First-principles data

[rev-vdW-DF2] VCl4 (space group P21/c) (remark: open d shells are described poorly without a U): shortest Cl-V distance = 2.137 Å